formula & symmetry & functional & result \\
\hline
C5HF4N & Pnma & r2SCAN+rVV10 & average frequency weighted by the C partial VDOS 917 cm⁻¹; average frequency weighted by the H partial VDOS 1638 cm⁻¹; average frequency weighted by the N partial VDOS 738 cm⁻¹; average frequency weighted by the F partial VDOS 354 cm⁻¹ \\
AsCaSbSrZn & Cmc2$_1$ & r2SCAN+rVV10 & average frequency weighted by the Sr partial VDOS 102 cm⁻¹; average frequency weighted by the Ca partial VDOS 186 cm⁻¹; average frequency weighted by the Zn partial VDOS 128 cm⁻¹; average frequency weighted by the Sb partial VDOS 110 cm⁻¹; average frequency weighted by the As partial VDOS 143 cm⁻¹ \\